Computed values

## AgTlPo (space group Pnma)
r²SCAN+rVV10 results
polonium 6p occupation number per atom: 4.4
barycentre of the filled part of the Po 6p band referenced to the valence band edge E_v: -2.43 eV

## MgPdCuSn (space group F4̄3m)
r²SCAN results
shear modulus μ: 33.5 GPa
Young's modulus E: 91.1 GPa
Poisson's ratio σ: 0.36
D_calc: 7.96 g/cm3
modulus of hydrostatic compression: 109 GPa
universal anisotropic index: 4.5

## V₂Ni₃Pd₂ (space group C2/m)
r²SCAN results
net magnetic moment μ: 0.0 μB per atom

## ZnIrF₆ (space group R3̄)
r²SCAN results
saturation magnetisation μ_0M_s: 0.12 T

## Li2Ba4Cd3P6 (space group Cmcm)
r²SCAN+rVV10 results
convex hull distance ΔE_hull: 0.0 meV per atom
cohesive energy (E_coh): 3.47 eV/atom
D_calc: 4.84 g/cm3

## Ti₂VRh₉ (space group P4/mmm)
r²SCAN results
Drude plasma frequency: 5.54 eV
root mean square (RMS) electron velocity on the Fermi surface: 5.11 ×10⁵ m/s
ρ·λ: 8.73 ×10⁻¹⁶ Ω m²
lowest Drude plasma frequency: 5.22 eV
ħω_p (max): 5.69 eV
best-axis ρλ: 8.15 ×10⁻¹⁶ Ω m²

## LaRhCuSi₂ (space group I4̄m2)
r²SCAN results
colour parameter L*: 70
redness (a*): 1
b* (CIELAB color): 4
chroma in the CIE L*a*b* colour space: 4

## TaMo (space group P4/nmm)
r²SCAN results
colour parameter L*: 80
redness (a*): 0.00
b* (CIELAB color): 1
chroma in the CIE L*a*b* colour space: 1

## Ag2VF6 (space group P21/c)
r²SCAN+U results
Curie temperature: 1.4 K
MFA critical temperature T_c: 1.9 K
Weiss constant θ: 1.9 K
bandwidth of spin-wave excitations: 1.9 meV
spin-wave exchange stiffness D: 4.1 meV Å²
exchange stiffness: 0.01 pJ/m

## K₂MnInCl₆ (space group P1̄)
r²SCAN+U+rVV10 results
mean Bader basin volume V_Bader of K: 22.0 Å³
mean Bader basin volume V_Bader of Mn: 11.9 Å³
mean Bader basin volume V_Bader of In: 21.8 Å³
mean Bader basin volume V_Bader of Cl: 31.8 Å³

## Co₂NbGa (space group P6₃/mmc)
r²SCAN results
worst-axis resistivity scaling figure of merit ρ_0 × λ: 50.1 ×10⁻¹⁶ Ω m²

## Rb₃TlTe₄ (space group Immm)
HSE06 results
calculated E_gap: 0.6 eV